## cubic boron arsenide, Na_{i}, charge state +1
r2SCAN + T-matrix results
remark: not checked against measurements
frequency of the lowest phonon-scattering resonance, sharp or broad, determined from scattering phase shifts: 7.9 THz

## wurtzite GaN (P63mc), B on Ga's site next to In on Ga's site, in its lowest form at each charge
r2SCAN results
remark: not checked against measurements
lowest principal elastic dipole moment at charge 0 (positive sign: defect expands the lattice): -8.0 eV
middle principal value of the elastic dipole tensor Pij at q = 0 (positive = expands the crystal): -7.4 eV
largest eigenvalue of the defect force-dipole tensor at charge 0 (positive when the defect expands the lattice): -6.2 eV

## bulk diffusion of Mg in Cu
RPBE results
remark: the same calculation in r2SCAN missed its lab check
substitutional Mg energy relative to the most stable Mg site there: 0.00 eV
relative energy of the substitutional Mg–vacancy pair on Cu sites, referenced to the most stable Mg state there: 0.89 eV

## uncovered (111) face of aluminum, Cl atom (bonded to Al of the surface) of the adsorbed product of the step TaCl5 → TaCl4* + Cl*, surface concentration Γ = 0.91 nm⁻²
PBEsol ΔSCF on r2SCAN+rVV10 geometries results
remark: not checked against measurements; the product may have lower forms
ΔEB(Cl 2p3/2) + Φ(adsorbate-free surface), relative to the average over 5 Cl bonded to Ta in gaseous TaCl5: -3.74 eV

## gas-phase reaction MoOBr4 + NH3 → MoOBr3(NH2) + HBr
transition-state theory on PBE0-D3(BJ)//ωB97M-V results
remark: not checked against measurements; the saddle lies below the separated products; the barrier from the reactants' complex may be much higher
log10 of the pseudo-first-order rate coefficient (s⁻¹) at 200 °C under 100 Pa of the co-reactant: -1.5
log10 of the pseudo-first-order rate coefficient (s⁻¹) at 300 °C under 100 Pa of the co-reactant: -0.9
log10 of the pseudo-first-order rate coefficient (s⁻¹) at 400 °C under 100 Pa of the co-reactant: -0.5

## Si–H bond-breaking reaction of SiH2(OH)-H with HF in water, with 3 extra explicit water molecules and 1 M etchant, via an associative route
LC-ωPBE-D3(BJ)/SMD//B3LYP-D4 results
remark: this method missed its lab check; in ωB97M-V/SMD it lies below a neighboring minimum, so is no barrier from that side
G_rel of the 1st TS (Si–F formation with 2-fold H transfer, 25 °C, separated reactants as reference): 51.5 kJ mol⁻¹

## an O vacancy with added N near the interface of Al2O3 on Si(001), 0.2 Å into the amorphous Al2O3 from interface 1, the upper (001) face of Si against Al2O3
HSE06 results
remark: one site in one model
M_tot (spin) for charge state 0: 1 Bohr magnetons
closest-neighbor bond length of the N atom, to Si, charge state 0: 1.686 Å
intrinsic atomic orbital charge, N atom, q = 0: -1.11 e
largest atomic Hirshfeld spin population, on N, charge state 0: 0.06 Bohr magnetons

## the aqueous cleavage of the Si-O bond of SiF3-OSiH3 (a cluster model of SiO2) by HF, 2 further explicit waters, etchant at 1 mol/L, associative path
r2SCAN-D4/SMD//B3LYP-D4 results
remark: this method missed its lab check
G(product complex) − G(separated reactants) at 25 °C: 9.4 kJ mol⁻¹

## fluorinated wurtzite ZnO(10-10), with 11.9 F per nm², ligand transfer F* + SiI4 → I* + SiFI3, which hands I to a top Zn atom (originally bonded to 4 F and 1 O), 1.34 nm² cell
r2SCAN+rVV10 results
remark: this method missed its lab check on barriers; the surface is metastable, as it has a lower form
energy barrier from the adsorbed state: 0.27 eV
ETS relative to the separated reactants: -0.44 eV
activation energy of the reverse reaction, measured from the adsorbed products: 1.55 eV
overall barrier height with desorption, max(Ej − Ei) for state j after state i: 0.62 eV

## uncovered (111) face of iridium, O atom (bonded to N) of intact adsorbed Co(CO)3(NO), surface concentration Γ = 0.98 nm⁻²
r2SCAN on r2SCAN+rVV10 geometries results
remark: at best metastable, as a reacted form is lower; a charge-transfer final state, so the main line may lie higher
atoms-in-molecules (AIM) charge on O with the core vacancy present and its charge counted: -0.43 e
core-hole-induced increase in the adsorbate's Bader electron count (overestimates CT): 0.95

## tetragonal MoSi2(110) ∥ α-quartz SiO2(0001) (O-terminated) coincidence interface with P on an Mo site, substitutional at the most loosely packed Mo site, 1.59 nm² per solute, 9:7 supercell matching, rotation 19°, in-plane strain in SiO2 of 4.4% and 4%
r2SCAN results
remark: not checked against measurements; an idealized interface, with no sites tried inside the SiO2; the partner has distorted
segregation energy from substitutional solution in the MoSi2 bulk (negative when the solute is bound): -4.97 eV

## O-vacancy defect near the Al-doped HfO2/SiO2/Si(001) interfaces, 0.2 Å into the amorphous HfO2 from interface 3, the second interface of SiO2 with HfO2, total charge +1, reaction: H in the O vacancy → the vacancy + H on a nearby anion
r2SCAN results
remark: one path at one site in one model; an end point may not be fully relaxed; not checked against measurements
activation energy of the forward reaction: 2.15 eV

## hafnon (hafnium silicate), Ag interstitial migration, path: the lowest for long-range travel along one line, charge 0
r2SCAN results
remark: a rival form or path lies close; not checked against measurements
migration volume ΔVm = ∂Em/∂P: -1.0 Å³

## hydroxylated MgO(111), with 13.1 bridging OH per nm², recoil ejection of H from the surface, single trajectory, topmost H bonded to 1 surface O atom and given 5.644 eV of kinetic energy along the outward normal, 0.91 nm² supercell, T = 0 K
r2SCAN molecular dynamics results
ΔPE at 1.81 fs: 2.68 eV
ΔPE at 4.72 fs: 4.63 eV
ΔPE at 9.66 fs: 5.17 eV
ΔPE at 16.9 fs: 5.37 eV

## amorphous InGaZnO4 quenched at 3 K/ps, Zn atom (bonded to 4 O; to 5 O without the defect; 2.31 Å from the defect) at an O vacancy (charge +2; the missing O was bonded to 2 Ga and 2 Zn; nearest metals Ga at 2.1 Å, Zn at 2.2 Å, Zn at 2.3 Å, Ga at 2.4 Å and In at 3.4 Å)
r2SCAN results
remark: not checked against measurements; a learned potential made the glass; without the cell's charged background, about 0.2 eV higher per unit of positive charge; with the core hole its sign may differ
initial-state contribution to the Zn 1s binding energy shift from the average over Zn atoms in the defect-free film: 0.38 eV
Zn 1s BE shift (initial state only, same atom, defective minus pristine): 0.65 eV

## clean TiN(100), F atom (in FS; bonded to S) of reacted SF4 (split into FS (on Ti) and 3 × F (on Ti)), surface concentration Γ = 0.86 nm⁻²
r2SCAN+rVV10 results
remark: other products may be lower
length of the F–S bond: 1.66 Å
vertical distance above the highest heavy atom of the adsorbate-free surface: 3.0 Å

## vacancy-compensated Ho-doped ZrO2 (monoclinic, P21/c) with 12.5% Ho on cation sites and 3.12% vacancies on O sites, fully relaxed, single Zr28Ho4O62 SQS
LDA results
remark: not checked against measurements
direction-averaged optical permittivity: 5.12

## amorphous multicomponent oxide with In, Ga and Zn cations in a mole ratio of 3:2:1, In atom (bonded to 5 O; 3.90 Å from the defect) at an O vacancy holding one H (charge -1; as H on metal; the missing O was bonded to 2 In and 1 Ga; nearest metals Ga at 1.9 Å, In at 2.3 Å, In at 2.3 Å, In at 3.3 Å and In at 3.5 Å)
HSE06 on r2SCAN geometries results
remark: such values missed their lab check, which had only other elements; a learned potential made the glass; it may ionize in a larger cell; metals trap two of the electrons, and in HSE06 such forms are almost never as stable as charge +1
C_Q (e²qQ/h) of ¹¹⁵In: 230 MHz

## (100)-oriented molybdenum with 1.3 × 10¹⁴ chlorine atoms/cm² added to its bare surface, recoil ejection of MoCl from the surface, kick along the outward normal to the group MoCl as a whole with ligands that it shared with its neighbours, which has 9 Mo-Mo and 1 Cl-Mo bonds to the surface and whose Mo lies 2.11 Å below the highest atom, 0.79 nm² cell at 0 K
PBEsol on r2SCAN geometries results
remark: the same calculation in r2SCAN missed its lab check on differences between elements' cohesive energies
energy required to fully detach neutral MoCl without re-optimisation of either fragment: 8.97 eV

## AlI on Al-terminated D0₂₃-ZrAl3(110)
detailed balance with unit sticking on rev-vdW-DF2 results
remark: this method missed its lab check on binding energies
log10 k_des(200 °C) in s⁻¹: -4.8
log10 k_des(300 °C) in s⁻¹: -1.2
log10 k_des(400 °C) in s⁻¹: 1.3

## P42/nmc tetragonal Hf0.75Zr0.25O2, Mg on 3.12% of cation sites, compensating O vacancies on 1.56% of O sites, fully relaxed, single Hf23Zr8MgO63 SQS
HSE06 results
remark: the same calculation in r2SCAN+rVV10 missed its lab check; functionals disagree widely
mean static dielectric constant at fixed strain: 78.9
smallest principal component of the clamped static dielectric tensor: 19.1
median principal value of the static relative permittivity tensor, constant strain: 94.1
maximum principal static dielectric constant, strain-clamped: 123.7

## clean GaAs(110) surface, etch step *AsH2 + *AsH → *As + AsH3(g) (AsH3 forming from AsH2 and a neighbouring AsH; once the site has reacted with 3 HBr), 1.35 nm² surface cell
RPBE//r2SCAN+rVV10 results
remark: not checked against measurements; the initial surface may have a lower form; the product's form varies between like surfaces
activation energy of the reverse reaction starting from the adsorbed products: 0.23 eV

## dissociative step Si2Cl6* → 2 SiCl3* on the Si-terminated NbSi2(10-12) slab precovered to 3.9 Si nm⁻², surface cell area 1.53 nm²
RPBE//rev-vdW-DF2 results
remark: not checked against measurements; the surface itself rearranges; the search may have missed a lower arrangement of the layer
reaction energy with each species adsorbed separately: -1.89 eV

## HfF4 surface with (-111) orientation, reaction Hf* + 4 F* + 2 HNMe2(g) → Hf vacancy + HfF2(NMe2)2(g) + 2 HF(g) at a top Hf atom (originally bonded to 6 F), 1.78 nm² surface cell
ωB97M-V//r2SCAN+rVV10 results
remark: r2SCAN+rVV10 missed its lab check on which materials etch
energy of the overall reaction per atom removed: 5.20 eV

## CHCH2NH2(ads) → CCH2NH2(ads) + H(ads) on CoSi2(110) with mixed Co/Si termination
harmonic transition-state theory on optB88-vdW//rev-vdW-DF2 results
remark: the same calculation in rev-vdW-DF2 missed its lab check on barriers; a much lower path may exist
log10 k_fwd (s⁻¹) at 200 °C: -0.8
log10 k_fwd (s⁻¹) at 300 °C: 1.7
log10 k_fwd (s⁻¹) at 400 °C: 3.6
300 °C reverse rate constant per site at unit coverages, log10(k/s⁻¹): 7.5

## a-InGaO (In:Ga = 3:1), In atom (bonded to 6 O; 3.96 Å from the defect) at interstitial H (charge -1; as H on metal; nearest metals In at 1.8 Å, In at 1.9 Å, In at 3.0 Å, In at 3.1 Å and In at 3.1 Å)
r2SCAN results
remark: such values missed their lab check, which had only other elements; a learned potential made the glass; usually not the lowest form at this charge
C_Q (e²qQ/h) of ¹¹⁵In: 145 MHz
EFG tensor asymmetry: 0.37

## initially bare rutile GeO2(110), after replacing 5.6 O per nm² by S, 1.07 nm² cell
r2SCAN+rVV10 results
remark: a rebuilt layer, which a real surface needn't reach; sensitive to the slab's thickness
mean Bader charge of added S bonded to 2 Ge: -0.72 e
mean length of the S-Ge bonds formed by added S with Ge coordination number 2: 2.239 Å

## 4H-silicon carbide, S_{C}–Va_{Si} pair, at the h site of Si and the k site of C, spin moment 1 μB in charge state +1 and 2 μB in charge state 0
HSE06 results
remark: the spin is unsure; may be a broken-symmetry spin state; such barriers missed their lab check, and real ones can be far lower
nonradiative electron capture barrier in the Marcus approximation, charge state +1 before capture: 1.67 eV
classical barrier to hole trapping by the defect in charge state 0, from configuration-coordinate curves: 0.60 eV
non-radiative hole-capture barrier by Marcus theory, starting from charge state 0: 0.76 eV

## zirconium diboride (ZrB2) (P6/mmm), Ti impurity, rich limits from the elemental reference phases or the onset of spontaneous vacancy formation, neglecting secondary compound phases
r2SCAN results
remark: not checked against measurements; may not be converged with the cell's size; this route is in doubt
activation energy for interstitial diffusion at equilibrium under Zr-rich conditions, referenced to the most stable site: 11.58 eV
activation energy for interstitial diffusion at equilibrium under B-rich conditions, referenced to the most stable site: 14.78 eV

## Mo3Si (Pm-3n), Pt migration by the interstitial mechanism
r2SCAN results
remark: not checked against measurements; a lower, disordered structure isn't counted
migration barrier in all three dimensions: 1.39 eV
solution energy at the highest saddle point, relative to bulk Pt: 7.20 eV

## Si0.5Ge0.5 grown pseudomorphically on Si(001), Ge vacancy (charge -2; 0.7 Å into the Si0.5Ge0.5 from the interface; nearest its centre are Si at 1.0 Å, Si at 2.1 Å and Si at 2.1 Å) in a stack
PBEsol on HSE06 geometries results
remark: atoms' shifts narrowly missed their lab check; one small model of the interface
defect-induced ΔEB(Si 2p) (initial state, averaged over 2 atoms 3.7 Å from the defect center): -0.23 eV
initial-state Ge 2p binding energy shift due to the defect, for a single atom 3.7 Å from the defect centre: -0.31 eV
defect-induced ΔEB(Si 2p) (initial state, averaged over 2 atoms 3.8 Å from the defect center): -0.46 eV
defect-induced ΔEB(Si 2p) (initial state, averaged over 2 atoms 3.9 Å from the defect center): -0.51 eV
initial-state Ge 2p binding energy shift due to the defect, for a single atom 3.9 Å from the defect centre: -0.44 eV
initial-state Si 2p binding energy shift due to the defect, for a single atom 4.0 Å from the defect centre: -0.49 eV

## amorphous Ga-Zn oxide (Ga:Zn = 1:1), O atom (bonded to 1 Ga and 2 Zn at 1.79 to 1.95 Å), defect-free, quenched sample 3
LAK on r2SCAN geometries results
remark: such values missed their lab check; a learned potential made the glass
C_Q(¹⁷O): 3.82 MHz